DFT results

gamma-Ca₂GeO₄ by r2SCAN => mean vibrational wavenumber of the Ca sublattice 227 cm^-1, mean vibrational wavenumber of the Ge sublattice 295 cm^-1, mean vibrational wavenumber of the O sublattice 434 cm^-1
rock-salt InP by r2SCAN => mean vibrational wavenumber of the In sublattice 98 cm^-1, mean vibrational wavenumber of the P sublattice 189 cm^-1
4Ha-NbSe₂ by r2SCAN+rVV10 => mean vibrational wavenumber of the Nb sublattice 175 cm^-1, mean vibrational wavenumber of the Se sublattice 166 cm^-1
CaSc₃(BO₃)₄ (space group R32, no. 155) by r2SCAN => ⟨ω_ph⟩ 494 cm^-1, Debye temperature from the mean phonon frequency 948 K, largest phonon DOS gap 214 cm^-1, phonon zero-point energy E_ZP 91.9 meV atom⁻¹, specific heat at constant volume at 298 K 0.801 J/g·K